Calculated properties

Ga9Ni2Sr [P6/mmm], In at the Ga position (2-fold site), 1 in 18 by GGA-PBEsol → DOS within ~0.4 eV of E_F 0.352 states/eV per atom
FeMnSi [P-62m] by HSE → DOS within ~0.4 eV of E_F 0.245 states/eV per atom, spin polarization near E_F -46.79 %, maximum local spin moment 3.561 μ_B
ScZn2Zr [Cmcm] by r²SCAN+D3(BJ)-ATM → average volume per atom 18.1 Å3/atom
NiTa3 [Pm-3n], Sc at the Ta position, 1 in 24 by r²SCAN+SOC → DOS within ~0.4 eV of E_F 0.859 states/eV per atom